Computed values

TPSS run on CsRbNbCl4Br2 (I-4m2) finished: density of states within about 0.4 eV of the Fermi level = 0.824 states/eV per atom
SOGGA run on K4CuAgSb2 (C2/m) finished: formation energy = -0.27 eV/atom
PET-MAD-S 1.6 (machine-learned potential) run on Sc2Rh5CuB2 (P4/mbm), neutral antisite Sc on the Rh sublattice (ScRh) (4-fold site), 40-atom cell, chemical potentials of the pure elements finished: formation energy = 1.78 eV
SevenNet-l3i5+D3(BJ) (machine-learned potential) run on CsRbCd2P2 (P-3m1), C on the P site (CP), substitution level 1/8 finished: substitution energy = 4.05 eV
SevenNet-0 (machine-learned potential) run on LaRhPdSbAs (P4/nmm) finished: formation energy = -0.97 eV/atom
DFT-PBEsol run on Ni3AgCu4 (Pmm2) finished: density of states within about 0.4 eV of the Fermi level = 0.982 states/eV per atom, spin polarisation near the Fermi level = -11.92 %, shear modulus (Hill average) = 66.74 GPa, Young's modulus (Hill average) = 178.2 GPa, largest spin moment on one atom = 0.176 μB, Poisson's ratio (Hill average) = 0.335
DFT (r2SCAN) run on Ca4AuAgN2 (Amm2) finished: volume = 19.9 Å³/atom
DFT (LDA) run on GaBAs2 (P3m1), Se on the As site (SeAs) (site 3 of 6), substitution level 1/24 (remark: doubtful: the moment doesn't fit the electron count, so bands are partly filled on this k-mesh) finished: theoretical gap between filled and empty levels = 0.000 eV